Sr on Hf's site next to interstitial H in monoclinic HfO2 (P21/c) (net spin 1 μB at charge -2 and 0 μB at charge -3) was studied in r²SCAN (remark: one charge is never the lowest (negative U); the pair isn't bound at some charges), where its total mass-weighted distortion ΔQ (-2/-3) equals 5.03 amu^½ Å and its largest atomic displacement between the -2 and -3 charge states equals 0.67 Å.
Within r²SCAN + T-matrix, the point defect Hf_Ga in gallium(III) phosphide (GaP) (net charge +1 e) (remark: not checked against measurements; the defect's scattering is probably a little low; a weak resonance can come from the cell's size) is found to have a frequency of resonant phonon scattering of 2.0 THz.
wurtzite AlN alloyed with Ca and Hf at 8.33% and 8.33% of the cation sites, respectively (film orientation (0001), +2% biaxial strain, single quasi-random Al40Ca4Hf4N48 supercell, mono-domain) was studied in r²SCAN+rVV10 (remark: not checked against measurements), where its piezoelectric coefficient e33 equals 2.24 C m⁻², its piezoelectric coefficient e31 equals -0.55 C m⁻², its piezoelectric coefficient e15 equals -0.20 C m⁻² and its piezoelectric modulus e31,f of a laterally clamped film equals -1.59 C m⁻².
Within HSE06 on r²SCAN geometries, an O atom (bonded to 1 In, 1 Ga and 1 Zn; 3.12 Å from the defect) at an O vacancy holding one H (charge +1; as H on metal; the missing O was bonded to 3 In and 1 Zn; nearest metals Zn at 2.1 Å, In at 2.1 Å, In at 2.6 Å, In at 2.8 Å and Ga at 3.0 Å) in amorphous InGaZnO4 (remark: such values missed their lab check; a learned potential made the glass; the structure isn't a minimum in HSE06) is found to have a NQCC C_Q for ¹⁷O of 5.13 MHz.